{"formula": "Sr₂InPuS₅ (strontium indium plutonium sulfide)", "sg": "Cmc2₁, no. 36", "xc": "r2SCAN+rVV10", "V/N [Å³/atom]": 24.5}
{"formula": "C12H20OS4", "sg": "P-1", "xc": "r2SCAN+rVV10", "V/N [Å³/atom]": 9.5}